Computed values

Sr3Ag2As3 (space group Cmcm, no. 63)
functional: r²SCAN
shear modulus: 27 GPa
Young's modulus: 69 GPa